First-principles data

compound  space group  case  functional  density of states within about 0.2 eV of the Fermi level [states/eV per atom]
monoclinic IrPt₂NiSi₄  Pm, no. 6  4 GPa  DFT-PBEsol  0.255